| formula | symmetry | case | functional | remark | result |
|---|---|---|---|---|---|
| alpha-zinc phosphide | - | at 15 GPa | DFT (r2SCAN) | - | mean electron effective mass 0.30 m_e |
| GaAlCu4O7 | P63/mmc | - | DFT (PBEsol) | - | net magnetic moment 0.2 μB/atom |
| Sn2Re2S7Se | P3m1 | - | PBEsol+SOC | - | net magnetic moment 0.1 μB/atom |
| Bi2Cu3K2Rb | R-3m | - | DD-PBE0+SOC | - | calculated band gap 1.6 eV |
| Al2Pd5U | I4/mmm | +0.75% biaxial strain in the (110) plane | DFT (PBEsol) | - | strain normal to the (110) plane -0.834 % |
| HfCo7 | P-6m2 | - | hybrid DFT (HSE06) | doubtful: it relaxed to a cell whose proportions differ from the given one's by over 8%; without LO-TO splitting | highest zone-center phonon frequency 586 cm-1 |
| AuSrO2 | Cmmm | - | DFT (r2SCAN) | - | density of states within about 0.2 eV of the Fermi level 0.058 states/eV per atom |
| D019 Co3W | P63/mmc | +1.6% biaxial strain in the (10-10) plane | DFT (LDA) | doubtful: the smearing may have much effect on the result | net magnetic moment 0.0 μB/atom |
| MnLiK2H6 | P-3m1 | - | DFT (LDA) | - | net magnetic moment 0.2 μB/atom |
| AlTaGe | I4mm | - | PET-OMat-S (machine-learned potential) | - | formation energy -0.1 eV/atom |
| ZnBeSeTe | R3m | - | DFT (PBEsol) | - | formation energy -0.5 eV/atom |
| Zr2Ti3Ge4 | P21/c | - | DFT (PBEsol) | - | volume 17 Å³/atom |